Relaxed structures from a DFT study of the reaction S-S + HBr → S-Br + H-S of one molecule with one S-S bond in amorphous GeS2

They can include metastable forms, forms that only their symmetry keeps from distorting, and reference structures, such as a clean host or a free molecule. Many lattices were held, and may come from another functional. Learned potentials proposed many of the starting structures, and made any amorphous part.

A cell of the film with the gas or its products, at a minimum along the reaction's path (1 Br, 34 Ge, 1 H and 68 S atoms), relaxed in r2SCAN+rVV10:
104
Lattice="14.2272 -0.506 -0.2694 -0.4962 14.2241 -0.0402 -0.2698 -0.0432 13.937" pbc="T T T"
Ge 9.998 1.51 0.161
Ge 12.796 3.248 0.243
Ge 2.52 8.875 0.244
Ge 6.952 1.357 0.394
S 8.427 10.158 0.629
S 13.72 1.29 0.8
S 8.671 6.394 1.003
S 11.735 8.676 1.006
S 4.864 1.405 1.054
S -0.128 5.456 1.198
S 10.94 3.256 1.446
Ge 11.008 6.162 1.409
S 5.728 8.049 1.544
S 5.408 11.81 1.67
Ge 7.957 8.278 1.806
S -0.12 12.047 1.812
S 8.458 0.969 1.882
S 5.409 4.858 2.066
S 2.698 9.316 2.451
Ge 4.874 9.808 2.529
Ge 12.637 10.201 2.469
Ge 4.637 2.885 2.703
S 2.44 2.471 2.808
S 10.81 11.142 3.312
S 2.19 6.098 3.636
Ge 1.23 11.277 3.576
S 11.43 6.367 3.713
Ge 5.905 12.191 3.791
S 13.68 3.424 3.882
S 8.064 12.575 3.933
S 8.388 8.601 3.95
S -0.294 9.505 4.037
S 11.785 0.307 4.081
Ge 6.267 4.872 4.149
Ge 1.67 4.004 4.21
S 8.466 4.773 4.354
Ge 9.485 6.764 4.597
S 4.691 13.862 4.568
S 5.686 2.78 4.655
S 5.329 10.212 4.66
Ge 11.469 12.494 4.966
Ge 12.854 1.886 5.275
S 5.444 6.478 5.464
H 13.301 10.667 5.548
Ge 3.255 6.058 5.588
S 13.559 11.999 5.581
Ge 8.187 13.034 6.099
S 8.501 1.054 6.207
S 2.59 4.015 6.245
S 11.309 3.073 6.352
S 9.472 7.59 6.712
S 10.085 12.064 6.72
Ge 4.845 13.316 6.718
S 2.438 7.704 6.868
S 2.955 12.164 6.888
S 0.084 1.531 7.036
S 13.068 6.253 6.962
S 6.601 12.044 7.3
S 7.123 3.885 7.608
S 13.05 -0.259 7.682
Ge 12.411 4.301 7.86
Ge 7.285 1.686 7.952
Ge 11.198 6.947 7.951
S 5.201 0.858 8.082
S 5.612 8.484 8.2
Ge 3.724 7.455 8.661
Br 11.417 0.733 8.861
S 3.89 5.263 9.04
S 10.757 5.076 9.133
Ge 2.562 12.194 9.06
S -0.181 3.715 9.208
S 0.66 11.043 9.169
S 11.915 8.646 9.25
S 8.449 9.49 9.297
Ge 6 4.623 9.402
S 2.441 -0.006 9.792
S 8.48 1.284 9.818
Ge 6.84 8.128 10.011
S 4.438 11.628 10.157
S 2.562 8.355 10.339
S 7.44 5.998 10.418
Ge 10.205 9.083 10.596
S 5.253 2.963 10.725
Ge 13.816 3.755 11.067
S 0.324 11.275 11.181
S 13.487 -0.02 11.273
Ge 4.027 9.74 11.253
Ge 7.016 1.793 11.387
S -0.291 6.463 11.43
Ge 0.621 13.495 11.39
S 5.928 8.818 11.913
S 11.893 3.15 12.032
S 10.678 10.807 11.959
S 9.662 7.593 12.166
S 1.345 3.362 12.389
S 6.443 -0.022 12.526
Ge 0.414 1.454 13.174
S 7.795 2.989 13.16
S 3.288 10.52 13.207
S 1.975 -0.122 13.412
Ge 0.44 6.676 13.487
Ge 9.94 9.38 13.509
S 2.682 6.699 13.737
S 0.078 8.848 13.839

A cell of the film after the reaction (1 Br, 34 Ge, 1 H and 68 S atoms), relaxed in r2SCAN+rVV10:
104
Lattice="14.2272 -0.506 -0.2694 -0.4962 14.2241 -0.0402 -0.2698 -0.0432 13.937" pbc="T T T"
Ge 9.994 1.537 0.155
Ge 12.806 3.254 0.247
Ge 2.522 8.884 0.228
Ge 6.949 1.384 0.392
S 8.434 10.151 0.632
S 13.731 1.298 0.81
S 8.681 6.388 1.009
S 11.745 8.669 1.002
S 4.861 1.424 1.05
S -0.116 5.464 1.194
Ge 11.02 6.161 1.415
S 10.95 3.264 1.451
S 5.732 8.047 1.535
S 5.411 11.81 1.654
Ge 7.961 8.27 1.807
S -0.114 12.043 1.837
S 8.456 1.006 1.883
S 5.406 4.865 2.081
S 2.701 9.316 2.437
Ge 4.876 9.809 2.514
Ge 12.642 10.188 2.475
Ge 4.636 2.891 2.713
S 2.441 2.466 2.826
S 10.807 11.12 3.314
S 2.192 6.092 3.648
Ge 1.228 11.257 3.601
S 11.434 6.37 3.72
Ge 5.905 12.193 3.775
S 13.682 3.42 3.903
S 8.062 12.586 3.92
S 8.381 8.592 3.954
S -0.295 9.482 4.039
S 11.799 0.291 4.075
Ge 1.673 4 4.228
Ge 6.27 4.871 4.161
S 8.469 4.767 4.359
S 4.684 13.863 4.548
Ge 9.486 6.758 4.6
S 5.331 10.215 4.645
S 5.688 2.778 4.663
Ge 11.46 12.478 4.962
Ge 12.859 1.867 5.283
S 5.447 6.476 5.478
Ge 3.259 6.056 5.599
H 13.264 10.647 5.611
S 13.546 11.971 5.588
Ge 8.178 13.039 6.087
S 8.496 1.059 6.197
S 2.594 4.015 6.262
S 11.306 3.047 6.358
S 9.473 7.584 6.715
S 10.07 12.06 6.714
Ge 4.836 13.326 6.7
S 2.437 7.707 6.866
S 2.942 12.185 6.878
S 0.083 1.507 7.045
S 13.064 6.231 6.964
S 6.589 12.05 7.285
S 7.121 3.895 7.604
S 13.044 -0.279 7.689
Ge 7.281 1.694 7.942
Ge 12.404 4.281 7.863
Ge 11.196 6.93 7.953
S 5.197 0.868 8.066
S 5.61 8.495 8.195
Ge 3.721 7.467 8.66
Br 11.412 0.71 8.873
S 3.887 5.276 9.046
S 10.749 5.059 9.134
Ge 2.558 12.211 9.052
S -0.189 3.694 9.212
S 0.657 11.058 9.163
S 11.917 8.626 9.253
S 8.454 9.491 9.294
Ge 5.998 4.631 9.399
S 2.44 0.009 9.795
S 8.476 1.289 9.809
Ge 6.839 8.136 10.005
S 4.438 11.642 10.141
S 2.556 8.374 10.331
S 7.435 6.007 10.415
Ge 10.207 9.071 10.596
S 5.251 2.968 10.718
Ge 13.822 3.744 11.069
Ge 4.026 9.757 11.241
S 0.324 11.282 11.176
S 13.49 -0.012 11.286
Ge 7.017 1.804 11.38
S -0.279 6.453 11.418
Ge 0.621 13.503 11.392
S 5.925 8.833 11.904
S 11.899 3.152 12.038
S 10.684 10.795 11.957
S 9.659 7.585 12.168
S 1.355 3.361 12.391
S 6.447 -0.004 12.529
S 7.792 3.011 13.149
Ge 0.425 1.456 13.186
S 3.286 10.535 13.196
S 1.484 14.099 13.376
Ge 0.449 6.677 13.475
Ge 9.944 9.371 13.51
S 2.691 6.709 13.723
S 0.082 8.85 13.819

A cell of the film after the gas was taken out (34 Ge and 68 S atoms), relaxed in r2SCAN+rVV10:
102
Lattice="14.2272 -0.506 -0.2694 -0.4962 14.2241 -0.0402 -0.2698 -0.0432 13.937" pbc="T T T"
Ge 9.936 1.563 0.117
Ge 2.479 8.943 0.133
Ge 12.775 3.259 0.163
Ge 6.876 1.487 0.265
S 13.572 1.246 0.749
S 8.567 10.16 0.705
S 4.763 1.585 0.855
S -0.085 5.442 1.053
S 8.686 6.419 1.117
S 11.843 8.681 1.219
S 10.91 3.332 1.353
Ge 11.033 6.192 1.522
S 5.738 8.165 1.506
S 5.461 11.919 1.587
S 8.327 1.13 1.817
Ge 7.966 8.317 1.884
S 5.414 4.991 1.952
S -0.303 12.229 2.066
S 2.644 9.49 2.322
Ge 4.842 9.936 2.439
Ge 4.542 3.044 2.539
S 2.336 2.696 2.656
Ge 12.575 10.267 2.726
S 2.103 6.298 3.58
S 10.707 11.036 3.646
Ge 1.214 11.443 3.668
Ge 5.902 12.309 3.721
S 13.612 3.529 3.846
S 11.4 6.353 3.835
S 11.999 0.271 3.891
S 8.063 12.717 3.914
Ge 1.608 4.193 4.128
Ge 6.204 4.96 4.064
S 8.303 8.567 4.063
S -0.263 9.739 4.339
S 8.389 4.763 4.365
S 4.627 13.964 4.439
S 5.519 2.893 4.528
S 5.289 10.336 4.576
Ge 9.433 6.729 4.673
Ge 13.079 1.794 5.143
Ge 11.417 12.603 5.052
S 5.405 6.615 5.336
Ge 3.217 6.23 5.509
S 8.28 1.328 6.011
S 13.37 12.042 5.983
Ge 8.121 13.338 6.04
S 2.541 4.196 6.162
S 0.703 1.442 6.348
S 11.476 2.499 6.511
Ge 4.786 13.511 6.613
S 9.488 7.465 6.817
S 2.486 7.875 6.842
S 2.901 12.374 6.846
S 10.075 12.703 6.866
S 13.047 5.929 6.966
S 14.026 -0.507 7.213
S 6.561 12.282 7.223
S 7.023 4.107 7.57
Ge 7.177 1.905 7.841
Ge 12.409 3.984 7.88
S 5.098 1.064 7.957
Ge 11.207 6.678 7.993
S 5.72 8.443 8.207
Ge 3.757 7.528 8.631
S 3.824 5.34 9.037
S 0.751 11.07 9.029
Ge 2.63 12.265 9.039
S 10.711 4.772 9.091
S -0.216 3.328 9.191
S 11.986 8.318 9.343
Ge 5.93 4.714 9.424
S 8.575 9.411 9.406
S 8.456 1.394 9.627
S 2.559 -0.011 9.989
S 4.555 11.614 9.994
Ge 6.882 8.133 10.073
S 2.614 8.429 10.319
S 7.346 5.996 10.584
S 5.224 2.983 10.664
Ge 10.314 8.89 10.699
S 0.254 11.203 11.014
S 13.386 -0.109 11.149
S 0.019 6.235 11.212
Ge 4.075 9.825 11.209
Ge 7.038 1.849 11.258
Ge -0.306 4.052 11.274
Ge 0.537 13.4 11.354
S 5.962 8.932 11.933
S 11.925 3.175 11.95
S 10.882 10.626 12.02
S 9.735 7.482 12.334
S 6.456 0.053 12.425
S 1.364 3.122 12.41
S 7.806 3.064 13.024
Ge 0.259 1.3 13.147
S 3.24 10.617 13.117
Ge 0.533 6.613 13.323
S 1.216 13.874 13.435
S 0.062 8.784 13.581
Ge 10.079 9.299 13.629
S 2.748 6.77 13.719
